DFT (PBEsol) run on tetragonal ordered Cd₀.₅Zn₀.₅S (P4̄m2, no. 115), +1.6% biaxial strain in the (110) plane, other dimensions held (remark: doubtful) finished: low-frequency dielectric constant = 10
r2SCAN meta-GGA run on triclinic O₄Rb₄Si (P1̄, no. 2) finished: atomic volume = 20 Å³ per atom